the reactant complex of the gas-phase ligand exchange SiH2(OCH3)2 + AlH3 → SiH3OCH3 + AlH2(CH3O) (singlet) was studied in ωB97X-D3(BJ), where its d(Al–O) for the bond formed by the reaction equals 1.96 angstrom and its bond order (Mayer) of the Al–O bond formed on going from reactants to products equals 0.44.
the transition state for the gas-phase ligand-exchange reaction Si(CH3)3(OCH3) + Al(CH3)3 → Si(CH3)4 + Al(CH3O)(CH3)2 (reaction path with 2S+1 = 1) was studied in ωB97X-D3(BJ), where its d(Al–O) of the forming bond equals 1.81 angstrom and its Mayer bond order of the forming Al-O bond equals 0.64.